First-principles data

With DFT (PBEsol), we obtain for Ge3Si5 in Fmm2, #42 a mean atomic volume of 20.9 Å3/atom.
Calculations on Nb2Cr3Fe in R-3m, #166 with DFT (LDA) yield an average DOS within approximately ±0.2 eV of the Fermi level of 1.610 states/eV per atom and a largest on-site spin moment of 0.000 Bohr magnetons.
With DFT (LDA), we obtain for In7GaP2As6 in Pmm2, #25 (remark: doubtful: it includes the strain energy of another functional's geometry) an E_form of -0.21 eV/atom.
Calculations on CaSiCl6 in Fm-3m, #225 with DFT (r2SCAN) (remark: doubtful) yield a harmonic mean of the directional hole effective masses of 1.734 mₑ.
With DFT (PBEsol), we obtain for Mg3Be2Se2Te3 in Imm2, #44 (remark: doubtful) a harmonic mean of the directional hole effective masses of 0.681 mₑ.
Calculations on Mg3Cd2Zn3O8 in Cm, #8 (at p = 3 GPa) with DFT (r2SCAN) yield a calculated band gap of 1.05 eV.
With PET-MAD-S 1.6 (machine-learned potential), we obtain for Ba2HFBr2 in P-4m2, #115 a lowest optical phonon frequency at Γ (imaginary shown as negative) of 73.91 1/cm.
Calculations on Fe2IrZn in Cmmm, #65 (↑↑ spin arrangement) with DFT (PBEsol) yield an average DOS within approximately ±0.4 eV of the Fermi level of 0.891 states/eV per atom, a degree of spin polarisation around E_F of -24.44 % and a largest on-site spin moment of 2.356 Bohr magnetons.
Calculations on HfNb3Pt8 in Immm, #71 with SevenNet-l3i5 (machine-learned potential) (remark: without LO-TO splitting) yield an ω_max(Γ) of 199 1/cm.
With DFT (PBEsol), we obtain for Ni5InP in P4/mmm, #123 a C33 of 301.7 GPa, a C44 of 81.27 GPa, a ν_H of 0.314, a longitudinal sound speed in the polycrystalline material of 5.918 km s⁻¹, an aggregate shear-wave velocity V_S of 3.081 km s⁻¹ and a Debye temperature Θ_D from the average sound velocity of 448.1 K.
Calculations on Si2C3 in R3m, #160 (at p = 6 GPa) with r2SCAN+rVV10 (remark: doubtful: the cells may differ in a second way, such as a distortion that only some of them made, so their differences needn't come from the stated change) yield a unit cell dimension c of 40.76 Å, a density of 3.353 g/cm³ and a volumetric strain of -5.707 %.
With MACE-MPA-0 (machine-learned potential), we obtain for HfOs4Zn2Ge in P4/mmm, #123 a C44 of 107.2 GPa, a ν_H of 0.323, a longitudinal sound speed in the polycrystalline material of 4.842 km s⁻¹, an aggregate shear-wave velocity V_S of 2.475 km s⁻¹ and a Debye temperature Θ_D from the average sound velocity of 336.6 K.
Calculations on InS in P63/mmc with PBEsol+D3(BJ) yield an electron band mass of 0.16 mₑ. In experiments on InS (orthorhombic, Pnnm), the electron mass is 0.4 m_e.
Calculations on Sc2PdSb3 in P-4m2 with PET-OMat-S (machine-learned potential) yield a C44 of 11.65 GPa and a ν_H of 0.381.
With r2SCAN+rVV10, we obtain for Ca2CrO3Br in P4/nmm (remark: not the ground state) an E_form of -2.82 eV/atom.
Calculations on SiGeC2 in P3m1, #156 with r2SCAN0 yield a calculated lowest direct bandgap of 5.302 eV.
Calculations on Hf4SnC3 in P6_3/mmc, #194 with TPSS yield an E_form of -1.03 eV/atom.
With DFT (r2SCAN), we obtain for Sr2Zn3Al in P-6m2, #187 (+2% biaxial (11-20) strain at constant perpendicular cell length) a mean nearest-neighbor separation of 2.892 Å, a minimum first-shell distance around Zn of 2.635 Å and a longest Zn bond length in the first coordination shell of 2.674 Å.
Calculations on Ta3Nb2Pt in Cmmm with DFT (r2SCAN) yield an average DOS within approximately ±0.2 eV of the Fermi level of 0.731 states/eV per atom.
With SG4, we obtain for KMgPO4 in P21/c an electron band mass of 0.52 mₑ.
With hybrid DFT (HSE06), we obtain for UNiGa in P-62m, #189 (remark: doubtful: it relaxed to a cell whose proportions differ from the given one's by over 8%) an E_form of -0.64 eV/atom.
Calculations on Ag2NiRhAl2 in P4mm, #99 (at p = 5 GPa) with DFT (r2SCAN) yield a unit-cell edge length a of 2.912 Å, a unit cell dimension c of 19.69 Å, a density of 8.575 g/cm³, a mean nearest-neighbor separation of 2.572 Å and an average Ag-site bond length (first coordination sphere) of 2.838 Å.
With DFT (PBEsol), we obtain for MnSO4 in Cmcm, #63 an electron band mass of 1.72 mₑ.
With hybrid DFT (HSE06), we obtain for TiMo4Cu in F-43m, #216 (remark: doubtful: it includes the strain energy of another functional's geometry) an E_form of 0.47 eV/atom.